crystal, case, functional, remark, "highest occupied level relative to that of the polar Pca2_1 film, aligned at the anions [eV]", "conduction band edge relative to that of the polar Pca21 film, with levels aligned at the anions [eV]"
Ce-doped Pbcn HfO2 (12.5 cat.% Ce), "epitaxial constraint: polar phase (001), biaxial strain -2%, orientation of lowest energy for this phase, 1 SQS, Hf28Ce4O64", HSE06 on r2SCAN+rVV10 geometries, not checked against measurements, -0.30, -0.36